Calculated properties

thermal ALD of NbSi₂ on Si-terminated NbSi₂(101̄2) using Nb(CH₃O)₅ and then SiH₂I₂, doses: 10 Pa for 2 s then 100 Pa for 10 s, with 5 s purges by a mean-field microkinetic model on r²SCAN+rVV10//rev-vdW-DF2 (worse than guessing on published processes) (remark: this model missed its lab check; growth from the precursor alone may be false; the model has no sink for the precursor's carbon, so any that stays limits growth; some by-products' volatility is assumed; saturation is unsure, as dense layers rebuild the surface; no growth of NbSi2, with solid SiO2 favoured; that may be false, as this functional puts deposition too far uphill; not yet steady) -> net areal density of Nb atoms added per cycle at 100 °C 0.0081 atoms/nm², net areal density of Si atoms added per cycle at 100 °C 0.00 atoms/nm²